DFT results

* C2H8Li2N8O8 (C2/c): r²SCAN+rVV10 me* 21.00 m₀
* NaKRb2I4 (P2/m): r²SCAN+rVV10 me* 0.34 m₀